First-principles data

We ran r²SCAN+rVV10 on a surface F atom (bonded to Si, and to Hf of the adsorbate; level with the adsorbate-free surface's top heavy atom) beside reacted HfCl4 (split into Cl3FHf (with F from the slab, on F) and Cl (on Si)) on (111) face of silicon whose topmost atoms each carry a single fluorine atom (adsorption density 0.87 nm⁻²) (remark: an idealized termination; other products may be lower) and found that its F-Si bond distance is 1.65 Å and its F(surface)-Hf(adsorbate) bond distance is 2.49 Å.